[r²SCAN] Ca₂Pd₁₅Ag₂ in R3̄m: Re εr at 633 nm wavelength = -9.4, ε2 at 633 nm = 16
[r²SCAN] La₃Cu₄Ga₇ in C2/m: Re εr at 633 nm wavelength = -4.6, ε2 at 633 nm = 24
[r²SCAN] Mn₂CoInN in P4/mmm: Re εr at 633 nm wavelength = 2.3, ε2 at 633 nm = 17
[r²SCAN] HfRh2 in Pnma: Re εr at 633 nm wavelength = 2.6, ε2 at 633 nm = 23
[r²SCAN] Mg₂NbPt₉ in P4/mmm: Re εr at 633 nm wavelength = 4.4, ε2 at 633 nm = 46
[r²SCAN] Ni₂Sn₂Sb in P2₁/m: Re εr at 633 nm wavelength = -9.3, ε2 at 633 nm = 28
[r²SCAN] Ca₂LaNi in Amm2: Re εr at 633 nm wavelength = -4.9, ε2 at 633 nm = 12
[r²SCAN] CuAgIn in Pnma: Re εr at 633 nm wavelength = -18, ε2 at 633 nm = 23
[r²SCAN] Pd₄Cu₂B in C2/m: Re εr at 633 nm wavelength = -8.3, ε2 at 633 nm = 14
[r²SCAN] Sc2AgAu2Zn3 in P-4m2: Re εr at 633 nm wavelength = -8.2, ε2 at 633 nm = 9.4
[r²SCAN] La₂Mg in I4/mmm: Re εr at 633 nm wavelength = -8.5, ε2 at 633 nm = 23
[r²SCAN] NpZn₃P₃ in P6₃/mmc: Re εr at 633 nm wavelength = 12, ε2 at 633 nm = 4.2
[r²SCAN] La₈Ir₃PdAu₄ in R3̄m: Re εr at 633 nm wavelength = -14, ε2 at 633 nm = 15
[r²SCAN] Zr₃Pd₇ in C2/m: Re εr at 633 nm wavelength = 11, ε2 at 633 nm = 22
[r²SCAN] La2Rh2Sn in C2/c: Re εr at 633 nm wavelength = 2.8, ε2 at 633 nm = 20
[r²SCAN] Y₂MgIr₅B₂ in P4/mbm: Re εr at 633 nm wavelength = 6.6, ε2 at 633 nm = 22
[r²SCAN] ZrRhGa₅ in P4/mmm: Re εr at 633 nm wavelength = 2.9, ε2 at 633 nm = 19
[r²SCAN] Ca₂HfNbN₄ in P2/m: Re εr at 633 nm wavelength = 4.8, ε2 at 633 nm = 0.81
[r²SCAN] SrAg2InS4 in I-42m: Re εr at 633 nm wavelength = 6.4, ε2 at 633 nm = 0.99
[r²SCAN] Pd₂CuAu in R3m: Re εr at 633 nm wavelength = -11, ε2 at 633 nm = 19
[r²SCAN] HfPt₆Al in P4/mmm: Re εr at 633 nm wavelength = 4.6, ε2 at 633 nm = 35
[r²SCAN] ZrCuSi in P4/nmm: Re εr at 633 nm wavelength = 7.3, ε2 at 633 nm = 17
[r²SCAN] Y₄PdZn₂Al in R3̄m: Re εr at 633 nm wavelength = 1.1, ε2 at 633 nm = 16
[r²SCAN] Mg₂Ti₄CN in P3̄m1: Re εr at 633 nm wavelength = -0.59, ε2 at 633 nm = 15
[r²SCAN] MgZrPt₂Zn₂ in P3̄m1: Re εr at 633 nm wavelength = -4.6, ε2 at 633 nm = 17
[r²SCAN] LaSc₂S₃ in P3̄m1: Re εr at 633 nm wavelength = -4.8, ε2 at 633 nm = 1.9
[r²SCAN] Y₃IrS₂ in I4/mmm: Re εr at 633 nm wavelength = 6.4, ε2 at 633 nm = 5.3
[r²SCAN] Sc6Ge2SeS3 in C2/m: Re εr at 633 nm wavelength = 4.4, ε2 at 633 nm = 12
[r²SCAN] Ca₂PdGa₁₂ in P4/mmm: Re εr at 633 nm wavelength = 1.4, ε2 at 633 nm = 31
[r²SCAN] Y₆InSe₃S₂ in C2/m: Re εr at 633 nm wavelength = -2.2, ε2 at 633 nm = 7.5
[r²SCAN] Ni₂ZnGa in P4/mmm: Re εr at 633 nm wavelength = -4.6, ε2 at 633 nm = 11
[r²SCAN] Ni₅GeAs₂ in Immm: Re εr at 633 nm wavelength = -6.6, ε2 at 633 nm = 18